Computed values

CH3CC adsorbed on the Ni/Si-terminated NiSi(111) surface / rev-vdW-DF2 / shortest bond from adsorbate C to surface Si: 1.87 Å / shortest bond from adsorbate C to surface Ni: 2.08 Å / longest C-C bond length within the adsorbate: 1.50 Å / C-H bond length within the adsorbate: 1.10 Å
cyclo[CH2CH2CH2CH2CH] adsorbed on Si-terminated C49-TiSi2(021) (axes a < c < b) / rev-vdW-DF2 / shortest bond from adsorbate C to surface Si: 1.93 Å / shortest bond from adsorbate H to surface Ti: 2.10 Å / C-H bond length within the adsorbate: 1.14 Å / longest C-C bond length within the adsorbate: 1.55 Å
CH3CH2CH adsorbed on Co/Si-terminated CoSi(100) / rev-vdW-DF2 / shortest bond from adsorbate C to surface Si: 1.86 Å / shortest bond from adsorbate C to surface Co: 2.02 Å / shortest bond from adsorbate H to surface Co: 1.70 Å / longest C-H bond length within the adsorbate: 1.21 Å / longest C-C bond length within the adsorbate: 1.53 Å
adsorbed cyclo[CH2CH2CH2CHCH] on the Si-terminated CoSi2(111) surface / rev-vdW-DF2 / shortest bond from adsorbate C to surface Si: 1.98 Å / longest C-C bond length within the adsorbate: 1.60 Å